Simulation summary

[r2SCAN ΔSCF on r2SCAN+rVV10 geometries] bare C54-TiSi2(001), surface Ti atom (bonded to 8 Si, and to F of the adsorbate; 0.1 Å above the adsorbate-free surface's top heavy atom) beside reacted SiMe3F (split into C3H9Si (on Si and Ti) and F (on Ti)), coverage 0.64 per nm² (remark: its lab check passed, but had no case like this; the thin slab distorts; the surface is metastable, as it has a lower form; its calibration, in a metal, may not carry over; other products may be lower): Ti 2p3/2 core-level binding energy (CLBE, Fermi-level reference, aligned to one measured peak) = 454.51 eV
[PBEsol ΔSCF on r2SCAN+rVV10 geometries] hydroxylated anatase TiO2(001), with 4.7 terminal OH per nm², surface Ti atom (bonded to 5 O, and to N of the adsorbate; 1.5 Å below the adsorbate-free surface's top heavy atom) beside intact adsorbed NEt3, coverage 0.78 per nm² (remark: the real surface's full reconstruction is left out; its calibration, in a metal, may not carry over; at best metastable, as a reacted form is lower; less sure for a transition metal in a compound): Ti 2p3/2 core ionization energy (relative to the vacuum level of the surface with no adsorbate, calibrated using one experimental peak) = 462.91 eV
[RPBE ΔSCF on r2SCAN+rVV10 geometries] bare (100) face of TiN, surface Ti atom (bonded to 5 N, and to I of the adsorbate; level with the adsorbate-free surface's top heavy atom) beside reacted HI (split into I (on Ti) and H (on Ti)), coverage 0.86 per nm² (remark: its lab check passed, but had no case like this; its calibration, in a metal, may not carry over; other products may be lower): Ti 2p3/2 core-level binding energy (CLBE, Fermi-level reference, aligned to one measured peak) = 455.03 eV